Compound  System  Theory  Remark  Shortest bond from adsorbate Mg to surface Si [Å]  Shortest bond from adsorbate Mg to surface Ni [Å]  Shortest bond from adsorbate C to surface Ni [Å]  Shortest bond from adsorbate C to surface Si [Å]  Largest change in Mg-C bond length on adsorption [Å]  Largest change in C-C bond length on adsorption [Å]
MgCp2 adsorbed on bare NiSi(010), in the setting Pnma, whose b is the shortest axis  coverage 0.89 per nm², intact  r2SCAN+rVV10  partly dissociated, with a bond stretched by over 18%; the thin slab distorts; the surface is metastable, as it has a lower form; at best metastable, as a reacted form is lower in r2SCAN+rVV10  2.88  2.65  2.20  2.00  2.017  0.073